Mg/Ti co-substituted wurtzite GaN with cation-site fractions of 16.7% Mg and 16.7% Ti, (0001) film at -2% biaxial strain, one quasi-random Ga32Mg8Ti8N48 cell, uniform polarization reversal through the layered hexagonal structure; r²SCAN+rVV10 (remark: not checked against measurements); switching barrier: 497.4 meV per formula unit; energy of the reversed state relative to the start, with the dopants left in place: 1.4 meV per formula unit; spontaneous polarization (half the charge switched along c): 136.0 μC/cm²
tantalum(IV) carbide (TaC) [Fm-3m, cubic], La replacing Ta; DFT-r2SCAN (remark: not checked against measurements); solution energy (against bulk La and bulk Ta): 4.19 eV
F-terminated m-HfO2(-111) (18.3 F nm⁻²), reaction Hf* + 4 F* + 4 Si(CH3)3(OCH3)(g) → Hf vacancy + Hf(OCH3)4(g) + 4 SiF(CH3)3(g) at a top Hf atom (originally bonded to 6 F; already out on the surface, 6.3 Å from its lattice site), in a rebuilt form of the surface, 1.31 nm² cell; HSE06-D3(BJ)//r²SCAN+rVV10 (remark: r2SCAN+rVV10 missed its lab check on which materials etch; the surface has many rebuilt forms, and lower ones may exist; the surface is metastable, as it has a lower form); overall reaction energy per atom removed: 2.13 eV
reduced-density amorphous InGaZnO4 (ρ = 5.53 g cm⁻³), O atom (neighbours Ga at 1.82 Å (which has 4 O), Ga at 1.83 Å (4 O), In at 2.10 Å (5 O)), defect-free, quenched sample 8, 1 eV broadening, energy scale calibrated to ZnO's measured peak; LAK with a full core hole on r²SCAN geometries (remark: not checked against measurements; a learned potential made the glass); peak cross-section of the O K-edge absorption (1st of 2 peaks): 0.73 Mb; peak cross-section of the O K-edge absorption (2nd of 2 peaks): 1.19 Mb
Ni substituting for Cu at the Σ5 (310)[001] symmetric tilt grain boundary in θ-CuAl2, 1.1 solute atoms per nm²; RPBE (remark: not checked against measurements; may include another fault beside the boundary); segregation energy from the same sort of site in bulk CuAl2 (negative if bound) (most stable site): -0.05 eV
CH2C* → CH2* + C* on Al-terminated NiAl(100); rev-vdW-DF2 (remark: this method missed its lab check); activation barrier from the adsorbed reactant: 1.41 eV
product complex of the gas-phase protolysis RuOF4 + (CH3)3CNH2 → RuO((CH3)3CNH)F3 + HF, singlet; PW6B95-D3(BJ)//ωB97X-D3(BJ) (remark: not checked against measurements); enthalpy at 298 K relative to the separated reactants: -143.1 kJ/mol
Ag in place of one Mo atom 1.7 Å below the Si-terminated hexagonal MoSi2(10-11) surface, Ag relaxes off the site; rev-vdW-DF2; height of Ag above the clean surface's top atoms: -0.27 Å; displacement of Ag from the lattice site: 1.43 Å; distance from Ag to the nearest Si: 2.60 Å; distance from Ag to the nearest Mo: 2.99 Å; Bader charge of Ag: -0.12 e; largest displacement of a host atom: 0.45 Å
the reaction MoCp(CO)2(NO)* → Mo(cyclo[CCHCHCHCH])(CO)2(NO)* + H* on Mo(110) precovered with 9.1 CO per nm², 1.75 nm² cell; r²SCAN+rVV10//rev-vdW-DF2 (remark: the same calculation in rev-vdW-DF2 missed its lab check on clean surfaces' barriers; the barrier may be too high, as the path starts above the reactants' lowest state; the layer rearranges into a higher form than its reference, and a lower one may exist); energy of the transition state less that on the clean surface, both relative to the gas: 1.81 eV
monoclinic hafnium(IV) oxide [P21/c, monoclinic], V_O, fourfold O site, charge +2; HSE06 (partly with r²SCAN force constants) + T-matrix (remark: not checked against measurements; the defect's scattering is probably a little low; a charged defect's resonance can depend on the cell's size; the host's anharmonic force constants fit less well than usual; a lower structure may have been missed; this charge state may not be the stable one); lowest resonant phonon-scattering frequency (sharp or broad, from the scattering phase shifts): 5.0 THz
bixbyite diindium trioxide [Ia-3, cubic], N interstitial, net spin 1 μB at charge +2 and 2 μB at charge +1; DFT-HSE06; mass-weighted displacement ΔQ between the charge states (+2/+1): 7.93 amu^½ Å; largest displacement of an atom between the charge states (+2/+1): 1.10 Å
alpha-quartz germanium(IV) oxide, Pd replacing Ge; DFT-r2SCAN; distance from the Pd atom to its nearest neighbour, O (charge +4): 1.81 Å; displacement of the Pd atom from the lattice site (charge +4): 1.99 Å; distance from the Pd atom to its nearest neighbour, O (charge +3): 1.87 Å; displacement of the Pd atom from the lattice site (charge +3): 1.63 Å; distance from the Pd atom to its nearest neighbour, O (charge +1): 1.85 Å; displacement of the Pd atom from the lattice site (charge +1): 0.24 Å